Computed values

crystal	space group	case	method	remark	surface energy [J/m²]
MgCd3Se3Te	P3m1	(11-20) surface, 8.7 Å film	hybrid DFT (HSE06)	-	0.26
Zr<sub>2</sub>AlSi<sub>2</sub>	C2/c	(0 1 0) facet, t<sub>film</sub> = 5.2 Å	hybrid DFT (HSE06)	doubtful: it includes the strain energy of another functional's geometry	1.80
ordered AlP<sub>0.4</sub>Sb<sub>0.6</sub>	Imm2	(1 0 0) facet, t<sub>film</sub> = 4.2 Å	DFT (r2SCAN)	-	0.58
Fr3As	P63/mmc	(0001) surface, 22.7 Å film	PET-MAD-S 1.6 (machine-learned potential)	-	0.17
PdZrAs<sub>2</sub>	P4/nmm	(1 0 0) facet, t<sub>film</sub> = 5.8 Å	r2SCAN+D3(BJ)	-	1.65
Hf<sub>4</sub>AuS<sub>8</sub>	F-43m	(0 0 1) facet, t<sub>film</sub> = 5.2 Å	DFT (PBEsol)	-	0.56
Sc<sub>3</sub>SnO	P4/mbm	(1 0 1) facet, t<sub>film</sub> = 12.7 Å	DFT (PBEsol)	-	1.32
Y<sub>3</sub>Ag<sub>8</sub>	C2/m	(1 1 0) facet, t<sub>film</sub> = 7.6 Å	MACE-MPA-0 (machine-learned potential)	doubtful: the cells may differ in a second way, such as a distortion that only some of them made, so their differences needn't come from the stated change	0.80
Be<sub>3</sub>ZnO<sub>4</sub>	I-42m	(1 0 0) facet, t<sub>film</sub> = 4.0 Å	MACE-MPA-0 (machine-learned potential)	-	2.57
HgZnS2	Pna21	(010) surface, 11.9 Å film	hybrid DFT (HSE06)	-	0.28
TiTa	P4/nmm	(1 0 0) facet, t<sub>film</sub> = 4.9 Å	SevenNet-l3i5 (machine-learned potential)	-	1.84
RbBeF3	P212121	(001) surface, 6.3 Å film	DFT (r2SCAN)	-	0.16
SrPtIn	Pnma	(010) surface, 6.8 Å film	MACE-MPA-0 (machine-learned potential)	-	0.73
Ti3Ir2In3	P-62m	(10-10) surface, 6.3 Å film	BEEF-vdW	doubtful: it includes the strain energy of another functional's geometry	1.75
BaPdInSn2	I4mm	(100) surface, 7.3 Å film	DFT (PBEsol)	-	0.75
WIr<sub>8</sub>	I4/mmm	(0 0 1) facet, t<sub>film</sub> = 5.8 Å	hybrid DFT (HSE06)	doubtful: it includes the strain energy of another functional's geometry	3.70